Calculated properties

Crystal; Symmetry; System; Method; Remark; Result
Al; Fm-3m; Mo-O pair (Mo on Al's site and interstitial O), 108-site supercell; PBEsol on rescaled r2SCAN geometries; "not checked against measurements; takes r2SCAN's k-mesh correction, which is too large for this functional; may not be converged with the k-mesh"; binding energy of the lowest-energy configuration found (positive = attractive) 0.088 eV
cubic copper (Cu); Fm-3m; B_i–F_Cu defect pair, pair at 3.49 Å in a cell of 108 lattice sites, no bridging host atoms, 6 Cu in the first shell of B; PBEsol on rescaled r2SCAN geometries; "not checked against measurements; the lone B has another site of nearly the same energy; the interaction reaches far, so further shells and periodic images may matter"; pair binding energy (positive when binding is favorable) 0.133 eV
orthorhombic nickel monosilicide (NiSi); Pnma; substitutional Pt-Pt pair on Ni sites, MnP-type structure, 96-site supercell, pair separation 3.41 Å, lattice-site separation 3.34 Å, 2 shared host neighbors; PBEsol on rescaled r2SCAN geometries; not checked against measurements; pair binding energy (positive when binding is favorable) 0.002 eV
one Sn atom on unsupported monolayer h-BN with a four-atom pore (one N and its three neighbours missing); -; -; r2SCAN+rVV10; this method missed its lab check; "−ΔE_ads at the most stable site, relative to the free atom 7.29 eV; energy at the most stable site relative to bulk Sn -3.90 eV; most favorable site energy, adatom on the perfect sheet as reference -6.73 eV"